DFT results

RPBE gives substitutional Sb on the Si site (SbSi) in cubic cobalt monosilicide (CoSi) (P213) (remark: not checked against measurements) an E_f − E_f,min for Sb sites, Co-rich limit bounded by zero native defect formation energy of 0.00 eV, an E_f − E_f,min for Sb sites, Si-rich limit bounded by zero native defect formation energy of 0.00 eV and a formation energy relative to the most stable Sb site, at the midpoint of the chemical potential range of 0.00 eV.